First-principles data

r2SCAN+rVV10 predicts that GaN(10-10), with one NH2 on each top Ga and one H on each top N, after replacing 2.0 NH2 per nm² by Br (0.99 nm² cell) (remark: from a provisional projection) has a mean Br-Ga ICOHP (added Br bonded to 1 Ga) of -5.75 eV and a mean Br-Ga bond order ICOBI (added Br bonded to 1 Ga) of 0.79.